We ran MN12-SX on tetragonal BeZnGe$_2$As$_4$ (space group I$\bar{4}$, no. 82) (+1% [110] uniaxial strain, lateral dimensions fixed) and found that its calculated E$_{gap}$ is 0.94 eV. When zinc blende AlSb (3 GPa) is calculated with HSE06, the calculated E$_{gap}$ is 1.71 eV. Experiment gives AlSb (sphalerite, F-43m) at ambient pressure a band gap of 1.58 eV (300 K, indirect). We ran HSE06 on CsO3Cl (space group P21/m) and found that its calculated E$_{gap}$ is 7.37 eV. We ran LDA on rhombohedral Ag$_2$ZrCl$_6$ (space group R$\bar{3}$, no. 148) and found that its calculated E$_{gap}$ is 2.45 eV. We ran PBEsol on monoclinic Pb$_2$HgSnSe$_4$ (space group P2/m, no. 10) and found that its calculated E$_{gap}$ is 0.00 eV. When SrIrGa3 (space group I4mm) is calculated with HSE06, the calculated E$_{gap}$ is 0.00 eV. We ran SOGGA on orthorhombic MgCaZn$_3$O$_5$ (space group Imm2, no. 44) and found that its calculated E$_{gap}$ is 1.31 eV. When Y2PdAg (space group P4/mmm) is calculated with HSE03, the calculated E$_{gap}$ is 0.00 eV.